First-principles data

compound & functional & energy from the start [eV] \\
\hline
Si: silicon with 1 F and 2 Si added, structure 29ef24 & PBEsol & -1.55 \\
SiC: 4H-SiC with 2 N and 1 Si added, structure 1e1d64 & r2SCAN meta-GGA & -5.31 \\
HfO2: the (−111) surface of monoclinic HfO2 with 2 Cl, 2 F and 2 H added, structure 727356 & PBEsol & -0.12 \\
SiO2: α-quartz with 1 B and 2 N added, and 1 O and 1 Si removed, structure d4c5d1 & PBEsol & -1.65 \\